Simulation summary

*CH3N(CH3)CH2C(CH3)O → *CH3CCH2N(CH3)CH3 + *O on Ni2Al3(10-11) (Al-terminated) / r²SCAN+rVV10//rev-vdW-DF2 (remark: the same calculation in rev-vdW-DF2 missed its lab check; the barrier may be far too high, as the path may not begin at the reactant's lowest pose) / activation barrier from the adsorbed reactant 0.94 eV / energy of the transition state relative to the gas-phase reactant -2.40 eV
CF3C(O)CCO* dissociation into CC(CF3)O* and CO* on Rh(100) / r²SCAN+rVV10//rev-vdW-DF2 (remark: the same calculation in rev-vdW-DF2 missed its lab check) / activation barrier from the adsorbed reactant 0.53 eV
the reaction Si2Cl6* → SiCl2SiCl3* + Cl* on Co/Si-terminated CoSi(100) precovered with 2.6 Me-amd per nm², 1.56 nm² cell, Me-amd: N,N'-dimethylacetamidinate / RPBE//rev-vdW-DF2 (remark: the saddle has no imaginary mode on a rigid slab; the reactant is unbound in this method, so this means little) / activation barrier from the adsorbed reactant 0.10 eV
the reaction CH3CC* → CH2CC* + H* on Al-terminated NiAl(100) / r²SCAN+rVV10//rev-vdW-DF2 (remark: the same calculation in rev-vdW-DF2 missed its lab check) / activation barrier from the adsorbed reactant 1.18 eV